Simulation summary

compound  space group  case  method  magnetic moment [μ_B/atom]
corundum-type V2O3  R-3c  at 9 GPa  r2SCAN meta-GGA  0.80